Computed values

Compound	Space group	Case	Functional	Substitution energy [eV]
Ta3WIr4	Pmmm	Pt substituting for Ir (next to 4 Ir, 6 Ta and 2 W), 1 in 16	HSE06	-0.18